CdAg$_2$ (R$\bar{3}$m), in the Ag$_2$In lattice
functional: revPBE
remark: doubtful
average electron speed at the Fermi level: 11.74 10⁵ m/s